compound & symmetry & case & functional & density of states within about 0.4 eV of the Fermi level [states/eV per atom] \\
\hline
TaV₂W₃ & P4/mmm & - & r2SCAN+SOC & 0.829 \\
Ba₄Ga₃Ge & Pmm2 & Va(Ba)× (next to 8 Ba, 3 Ga and 4 Ge), 32 atoms per supercell & r2SCAN+D3(BJ) & 0.785 \\